Crystal & System & Theory & Remark & ΔE of reaction with adsorbates at infinite separation [eV] \\
\hline
Ir(CH$_3$C(O)CHC(CH$_2$)O)(acac)2* → Ir(acac)2* + CH$_3$C(O)CHC(CH$_2$)O* at the iridium (100) surface & acac: acetylacetonate & rev-vdW-DF2 & this method puts whole depositions too far uphill & -1.23 \\
Rh(CH$_2$CHCH)* → Rh* + CH$_2$CHCH* on the Rh(100) surface & - & optB88-vdW//rev-vdW-DF2 & this method puts whole depositions too far uphill & -0.07 \\
CH$_3$CH$_2$OH* dissociation to CH$_3$CHOH* + H* on PF$_3$/Ru(0001) with 2.9 PF$_3$ species/nm² & lateral cell area: 1.02 nm² & optB88-vdW//rev-vdW-DF2 & not checked against measurements & 0.06 \\